{"compound": "amorphous phase of Ta3N5", "system": "reaction Ta-N + NH3 → Ta-NH2 + H-N of one molecule with one Ta-N bond, at one 2.06 Å bond picked as typical, with the attacked Ta bonded to 5 N, and the leaving N to 4 Ta at angles of 100°, 112° and 134° to the bond, with the molecule beside it, before it reacts", "method": "r2SCAN+rVV10", "remark": "a learned potential made the glass; other bonds change too", "net atomic charge on the attacked Ta (Bader) [e]": 2.55, "Bader charge q(N) of the leaving atom [e]": -1.61, "Bader charge on the N atom of the molecule [e]": -1.31, "Bader charge on the transferred H atom [e]": 0.46}